Sn₃CaBa₃ (Cmcm, orthorhombic) by r2SCAN meta-GGA → enthalpy of formation -0.77 eV per atom
Zn₃Cu₂Sr₂ (C2/m, monoclinic) by r2SCAN meta-GGA → enthalpy of formation -0.17 eV per atom
PtSrBr₆ (C2/c, monoclinic) by r2SCAN+rVV10 → enthalpy of formation -1.13 eV per atom
NaCa2YCl8 (P2/m) by r2SCAN+rVV10 → enthalpy of formation -2.65 eV per atom
SnZr₂Ca₃N₆ (C2/m, monoclinic) by r2SCAN meta-GGA → enthalpy of formation -1.33 eV per atom
Y₆PTe₃S₂ (C2/m, monoclinic) by r2SCAN+rVV10 → enthalpy of formation -1.92 eV per atom
Zr2Rh5Ga (Pbam) by r2SCAN meta-GGA → enthalpy of formation -0.90 eV per atom
YBa₂GeSe₅ (Cmc2₁, orthorhombic) by r2SCAN+rVV10 → enthalpy of formation -1.80 eV per atom
Rb₅PSe₄Cl₂ (Amm2, orthorhombic) by r2SCAN+rVV10 → enthalpy of formation -1.39 eV per atom
CeAcB₂O₆ (C2/c, monoclinic) by r2SCAN+U → enthalpy of formation -3.41 eV per atom
SrGe₂F₁₁ (Ima2, orthorhombic) by r2SCAN meta-GGA → enthalpy of formation -2.74 eV per atom
AlCrNbC (P6₃mc, hexagonal) by r2SCAN meta-GGA → enthalpy of formation -0.30 eV per atom
Na₃CrCO₇P (P2₁/m, monoclinic) by r2SCAN+U → enthalpy of formation -2.20 eV per atom
In₄FrBr₅ (C2/m, monoclinic) by r2SCAN+rVV10 → enthalpy of formation -0.91 eV per atom
Bi₃SnK₅ (P2₁/c, monoclinic) by r2SCAN+rVV10 → enthalpy of formation -0.48 eV per atom
Y2CoRh (P4/mmm) by r2SCAN meta-GGA → enthalpy of formation -0.49 eV per atom
RhK₃O₃ (P1̄, triclinic) by r2SCAN meta-GGA → enthalpy of formation -1.23 eV per atom
GaPtFe₂ (F4̄3m, cubic) by r2SCAN meta-GGA → enthalpy of formation -0.31 eV per atom
Sc₄BiTe₂Se (P2/m, monoclinic) by r2SCAN meta-GGA → enthalpy of formation -1.29 eV per atom
PtMgGe (Pnma, orthorhombic) by r2SCAN meta-GGA → enthalpy of formation -0.65 eV per atom
LiBi2TaS6 (R3) by r2SCAN meta-GGA → enthalpy of formation -0.80 eV per atom
AuPt (R3̄m, rhombohedral) by r2SCAN meta-GGA → enthalpy of formation 0.02 eV per atom
PtIrMoV (Pmmm, orthorhombic) by r2SCAN meta-GGA → enthalpy of formation -0.46 eV per atom
CuPt₆Ni (C2/m, monoclinic) by r2SCAN meta-GGA → enthalpy of formation -0.08 eV per atom
Ni₂GeSe₃ (P3̄m1, trigonal) by r2SCAN+rVV10 → enthalpy of formation -0.27 eV per atom
In₆Au₂Sr (P4/mmm, tetragonal) by r2SCAN meta-GGA → enthalpy of formation -0.32 eV per atom
Ge₂P₂Se₆ (Pc, monoclinic) by r2SCAN+rVV10 → enthalpy of formation -0.16 eV per atom
Cu₃MnCa₂As₄ (P4̄m2, tetragonal) by r2SCAN meta-GGA → enthalpy of formation -0.64 eV per atom
CrZnAgF₆ (P3̄1c, trigonal) by r2SCAN+U → enthalpy of formation -2.48 eV per atom
Ga₂Ag₅Ca (Immm, orthorhombic) by r2SCAN meta-GGA → enthalpy of formation -0.14 eV per atom
Sn₈ZnSr₄ (Pmm2, orthorhombic) by r2SCAN meta-GGA → enthalpy of formation -0.45 eV per atom
InPtBiO₆ (P4₂nm, tetragonal) by r2SCAN meta-GGA → enthalpy of formation -1.08 eV per atom